* am-InGaZnO$_4$, Ga atom (bonded to 4 O; 3.13 Å from the defect) at interstitial H (charge -1; as H on metal; nearest metals Ga at 1.6 Å, Ga at 2.6 Å, In at 2.7 Å, Zn at 2.9 Å and Ga at 3.0 Å): r2SCAN (remark: not checked against measurements; a learned potential made the glass; usually not the lowest form at this charge; without the cell's charged background, about 0.2 eV higher per unit of positive charge; with the core hole its sign may differ) ΔE$_B$(Ga 1s, initial state) with respect to the pristine-film Ga average 0.07 eV, change in the atom's initial-state Ga 1s binding energy on introducing the defect -0.10 eV